PBEsol run on intermetallic TaVCo10Cu4 [Cmmm] (remark: doubtful) finished: density of states within about 0.4 eV of the Fermi level = 1.263 states/eV per atom, spin polarisation near the Fermi level = -44.35 %, largest spin moment on one atom = 1.120 μB, energy of mixing from VCo5Cu2 and TaCo5Cu2 in the I4/mmm structure = 6.206 meV/atom
r2SCAN run on intermetallic Ba3Al5 [P63/mmc] finished: density of states within about 0.4 eV of the Fermi level = 0.426 states/eV per atom